Computed values

ScZn3 [P63/mmc, No. 194] by r2SCAN -> field gradient Vzz (Sc) 1.35 ×10²¹ V/m², field gradient's asymmetry (Sc) 0.00, quadrupole coupling size (Sc) 7.20 MHz, highest NQR line (Sc) 1.54 MHz, field gradient Vzz (Zn) 3.20 ×10²¹ V/m², field gradient's asymmetry (Zn) 0.92
RbInAl2I8 [P-3] by r²SCAN+rVV10 -> quadrupole coupling size (In) 36.3 MHz, highest NQR line (In) 6.05 MHz, field gradient Vzz (Al) -0.172 ×10²¹ V/m², field gradient's asymmetry (Al) 0.00, quadrupole coupling size (Al) 0.609 MHz, highest NQR line (Al) 0.183 MHz
CaAg2Al [Pnma, No. 62] by r2SCAN -> width of hyperbolic range 0.00 eV, mean interband ε2 from 800 to 2500 nm 43
BaSiF6 (barium silicofluoride) [R-3m, No. 166] by r2SCAN -> field gradient Vzz (Ba) 9.80 ×10²¹ V/m², field gradient's asymmetry (Ba) 0.00, quadrupole coupling size (Ba) 56.0 MHz, highest NQR line (Ba) 28.0 MHz, field gradient Vzz (Si) -0.21 ×10²¹ V/m², field gradient's asymmetry (Si) 0.00